First-principles data

MEAM (force field) gives Co3 Mn1 in P6<sub>3</sub>/mmc, No. 194 (biaxially strained by -1% in the (0001) plane) a cell volume per atom of 11.0 Å^3/atom. PBEsol predicts that Nb1 O14 Sb3 Sr4 in Cm, No. 8 has a cell volume per atom of 14.0 Å^3/atom.